Computed values

1. Gd2CN2O2 in #164, (0001) plane strained biaxially by -0.75%: r2SCAN meta-GGA volume 14.4 Å³ per atom
2. Lu4NO3 in #221: SevenNet-l3i5 (machine-learned potential) bulk modulus 212 GPa
3. LaAuCdAs2 (lanthanum gold cadmium arsenide) in #156: LDA (VWN) computed band gap 0.00 eV
4. FeV2InN (iron vanadium indium nitride) in #123: PET-OMat-S (machine-learned potential) (remark: without LO-TO splitting) highest zone-center phonon frequency 586 cm⁻¹
5. Ge2Sn2Se3Te in Amm2: rVV10 formation energy -0.26 eV per atom
6. HfCo4Ge3 (hafnium cobalt germanide) in #139: PET-OMat-S (machine-learned potential) volume 13.0 Å³ per atom
7. C8H24N6NiO4 in #2: mBEEF (remark: doubtful: it includes the strain energy of another functional's geometry) formation energy -0.26 eV per atom
8. Ti-Au compound Ti3Au5 in #123: mBEEF net magnetic moment 0.32 μB per atom